First-principles data

HSE06 hybrid DFT predicts that a Sb substitutional on Ge in SnMg2GeP4 (I-4) has an ε(1+/0) − E_v of 1.76 eV, an E_c − ε(1+/0) of 0.51 eV, an ε(0/1-) − E_v of 2.07 eV and an E_c − ε(0/1-) of 0.20 eV.
r²SCAN with HSE06 band edges gives an Al substitutional on Pb in octalithium plumbate (Li8PbO6) (R-3) (in the growth that favours it most) (remark: further charges may be stable) a formation energy ΔE_f with the Fermi level at the center of the bandgap of 1.64 eV.
r²SCAN with HSE06 band edges gives F on O's site in alpha-GaPO4 (P3121) (site 6c at 0.13 0.73 0.8) an ε(1+/1-) − E_v of 4.52 eV and an E_c − ε(1+/1-) of 2.17 eV.
r²SCAN+rVV10 predicts that the (100) surface of Ba2MgAs2 (Cmc21) (ending in Ba2MgAs2 over Ba2MgAs2) has a surface energy σ of 0.95 J m-2.
r2SCAN meta-GGA gives the (100) surface of Sr2AgCuO4 (P4/mmm) (ending in half a plane of SrAg over 2 O) a surface energy σ of 1.47 J m-2.
r²SCAN with HSE06 band edges gives a Co substitutional on Zn in VZnAgO4 (I-4) (remark: further charges may be stable) an E_ZPL (electron capture, initial charge +1) of 2.51 eV, a structural relaxation energy after a defect of charge +1 captures an electron of 0.48 eV, a mean energy of the phonons coupled to electron capture by a center of charge +1 of 86 meV, a Huang–Rhys factor S (lower bound, electron capture, q = +1) of 5.6, a classical activation energy for non-radiative electron capture by a centre of charge +1 of 2.15 eV and a luminescence band maximum for radiative capture of an electron by the defect with charge +1 of 2.03 eV.
HSE06 hybrid DFT gives the (0001) facet of Sn2MnBa3O9 (P-3m1) (terminated by a half layer of Mn over BaO3, from the bulk band edges) an electron affinity of 3.13 eV.
r2SCAN meta-GGA gives the (110) surface of HfGe2O6 (C2/c) (ending in GeO2 over O, from the bulk band edges) an electron affinity of 3.53 eV.